Simulation summary

formula; system; method; remark; result
α-cristobalite SiO2(101) with 4.9 single silanols per nm²; "reaction O-SiCl3* + H2O + pyridine → O-SiCl2(OH)* + pyridine·HCl (co-reactant's ligand exchange; following O-H* + SiCl4 → O-SiCl3* + HCl; the grafted Si is bonded to one O of the surface), 1.63 nm² cell"; r2SCAN+rVV10; not checked against measurements; "E_coads of both molecules prior to reaction, negative for binding -1.73 eV; reaction energy from separated reactants to separated products -0.76 eV; E(separated products) − E(separated reactants) at the best site found -1.03 eV; ΔE_rxn from separated reactants to products still adsorbed on the surface -2.26 eV; energy of desorption of the volatile reaction product 1.50 eV"
β-phase Si3N4(0001) with mixed surface termination, 6.0 NH2 plus 6.0 NH per nm²; etch step (*N)2(*NH)SiF + HF(g) + H2O(g) → (*N)2SiF2···*NH2 + H2O(g) (HF adding across the Si-N back bond (to *NH), with H2O as the proton's relay), in-plane supercell area: 1.50 nm2; rev-vdW-DF2//r2SCAN+rVV10; not checked against measurements; "total adsorption energy of both molecules before reaction, negative if bound -1.29 eV; reaction energy from the separated reactants to the separated products 0.18 eV; reaction energy to the adsorbed products, referenced to the separated reactants, excluding desorption -0.38 eV; energy to desorb the gaseous product 0.56 eV"